Simulation summary

Q: What does r2SCAN+rVV10 with HSE06 band edges give for NaCl (100) on Nd2O2Te (101), lattice match 2 (remark: 4f levels left out)?
A: The ΔE_v (film relative to the substrate) is -3.29 eV and the ΔE_c (film relative to the substrate) is 1.22 eV.

Q: What does r2SCAN+rVV10 with HSE06 band edges give for AgIn5Se8 (001) on Cu2ZnGeSe4 (001)?
A: The ΔE_v (film relative to the substrate) is -1.16 eV and the ΔE_c (film relative to the substrate) is -0.778 eV.